GGA-PBEsol run on tetragonal SrAl₃Si [I4mm], germanium substituting for silicon (Ge_Si), substitution level 1/5 finished: substitution energy = -0.18 eV
LDA run on β-Sr2SiO4 [P21/c], Ge substituting for O (site 3 of 4), 1 in 16 (remark: doubtful: it includes the strain energy of another functional's geometry) finished: substitution energy = 9.10 eV
r²SCAN+D3(BJ)-ATM run on tetragonal GaPSe₄ [P-42c], sulfur substituting for selenium (S_Se), substitution level 1/32 finished: substitution energy = -0.31 eV
PET-MAD-S 1.6 (machine-learned potential) run on omega-phase titanium, gallium substitutional (Ga_Ti) (11-fold site), substitution level 1/36 finished: substitution energy = -0.99 eV
GGA-PBEsol run on tetragonal La₆Rh₄Pd [I-42m], zinc substituting for palladium (Zn_Pd), substitution level 1/4 finished: substitution energy = 1.06 eV
r²SCAN run on trigonal InAl₂P₃ [P3m1], germanium substituting for aluminum (Ge_Al) (site 4 of 4), substitution level 1/16 finished: substitution energy = 2.12 eV
rVV10 run on rhombohedral GeAs₂Te₄ [R-3m], chlorine substituting for germanium (Cl_Ge), substitution level 1/4 finished: substitution energy = -0.03 eV
r²SCAN run on TiAl3-type TaPd₃, iridium substituting for tantalum (Ir_Ta), substitution level 1/9 finished: substitution energy = 2.20 eV